Calculated properties

formula	symmetry	system	functional	remark	result
cattierite (cobalt disulfide)	-	-	DFT-r2SCAN	-	nearest neighbours (S–S) 2.10 Å; nearest neighbours (Co–S) 2.32 Å
Ni₂Ta₉S₆	P-62m	dilute F(S)	DFT-r2SCAN	-	heat of solution at saturation 1.65 eV; change of volume -4.3 Å³ per solute atom
β-silicon nitride	-	O(N)-Oᵢ associate	DFT-r2SCAN	-	transition level above valence band (0/-1) 0.78 eV; transition level above valence band (-1/-3) 4.95 eV
Sc₂PtZn (111) surface	Fm-3m	terminated by Zn over Sc	DFT-r2SCAN	-	work function 4.10 eV
Sr₂GeO₄ (strontium orthogermanate)	Pna2₁	Geᵢ	r²SCAN with HSE06 band edges	further charges may be stable	transition level above valence band (+4/+2) 2.00 eV; transition level below conduction band (+4/+2) 3.47 eV; transition level above valence band (+2/0) 3.33 eV; transition level below conduction band (+2/0) 2.14 eV
V2O5	C2/m	O vacancy, site 4i at 0.15 0 0.48	DFT-HSE06	further charges may be stable	transition level above valence band (+2/+1) 1.97 eV; transition level below conduction band (+2/+1) 1.16 eV
defect chalcopyrite HgAl₂Te₄ (100) surface	-	terminated by Te over half a plane of Te and HgAl₂	r²SCAN+rVV10	-	filled surface states above valence top 0.39 eV; tensile surface stress averaged over directions 0.0 N/m
Ca₂As	I4/mmm	-	r²SCAN+rVV10	-	volume 26.9 Å³/atom
In7GaO12	C2/c	-	DFT-r2SCAN	-	energy above hull 19 meV/atom; cohesive energy 4.55 eV/atom; density 6.98 g/cm³
Ta₄FeP (110) surface	P4/mcc	terminated by half a plane of Ta over Ta, FeP, Ta, 2 Ta and Ta	DFT-r2SCAN	-	surface energy 2.91 J/m2
Bi₂RhSe₄Br	C2/m	-	r²SCAN+rVV10	-	computed least direct gap with spin-orbit coupling 0.54 eV
MgHg₂Te₃	Cc	V(Te), site 4a: 0.37 0.08 0.13	DFT-HSE06	further charges may be stable	transition level above valence band (+2/0) 0.72 eV; transition level below conduction band (+2/0) 0.34 eV